DFT results

formula & space group & system & theory & result \\
\hline
Sn3As4 & P-43m & - & r2SCAN+rVV10 & volume 27.5 Å³ per atom \\
Ta2ZrC2 & Immm & (105) slab & DFT-r2SCAN & surface energy 2.51 J/m² \\
Cd4SeS3 & Pmn2_1 & Se-site Si & the study of a defect (r2SCAN+rVV10, against HSE06's band edges) & defect's formation energy in mid-gap, under the growth that favours it 2.85 eV \\
V4CaO9 & P4/n & (001) slab & r2SCAN+U & adsorption energy of H2O on a metal or metalloid ion -0.87 eV; adsorption energy of CO on a metal or metalloid ion -0.33 eV; adsorption energy of CO on a metal or metalloid ion less that of H2O 0.54 eV \\
Pd3Se4 & R-3m & (0001) slab & RPBE & adsorption energy of H by RPBE 0.33 eV; adsorption energy of OOH by RPBE 4.359 eV; adsorption energy of H less that of OOH by RPBE -4.03 eV \\
Sr4Ti3O10 & I4/mmm & - & DFT-r2SCAN & calculated least direct gap 2.61 eV \\
CuCa8Sr23O32 & Pmmm & - & r2SCAN0 & volume 16.0 Å³ per atom \\
Cd4MnTeSe4 & I-4 & - & DFT-HSE06 & calculated least direct gap 1.80 eV \\
Mo9O26 & P2/c & - & DFT-HSE06 & calculated least direct gap 0.12 eV \\
CoLa3 & Pnma & Be interstitial & DFT-r2SCAN & change of the cell's net moment with one Be atom added -1.36 μB \\
Bi3Te2Se & P-3m1 & (0001) slab & r2SCAN+rVV10 & work function 4.53 eV \\
Ti3HfN2 & Amm2 & Cl interstitial & DFT-r2SCAN & binding energy of one added Cl atom -1.18 eV; volume that one added Cl atom takes up 11.2 Å³; change of the cell's net moment with one Cl atom added 0.00 μB \\
Ge5Te6 & C2 & - & DFT-HSE06 & calculated least direct gap 0.68 eV; calculated band gap with spin-orbit coupling 0.34 eV \\
MoPd2 & Immm & (110) surface & DFT-r2SCAN & surface energy 1.93 J/m² \\
MoGa2O6 & P4_2/mnm & (001) slab, on: cation & r2SCAN+rVV10 & adsorption energy of CO on a metal or metalloid ion -0.61 eV \\
BaNi2As2O8 & R-3 & neutral Ni monovacancy, Ni-rich & r2SCAN+U & defect formation energy 5.48 eV \\